Computed values

When a neutral Si-site vacancy in tetragonal YRuSi (P4/nmm) (24-atom simulation cell) is calculated with HISS, the density of electronic states g(E) within roughly 0.4 eV on either side of the Fermi level is 0.516 states/eV per atom.